Task: estimate the DFT (PBEsol) result for monoclinic Pb3Sn2Se4S (Cm).
Answer: energy relative to the composition-weighted average of Pb3Sn2S5 and Pb3Sn2Se5 in their C2/m forms 3.824 meV per atom